Crystal; Symmetry; Case; Functional; Remark; Hole mass (harmonic mean over directions) [m_e]
BaLaNiO6Sb; Cm; external pressure of 8 GPa; PBEsol; doubtful; 1.438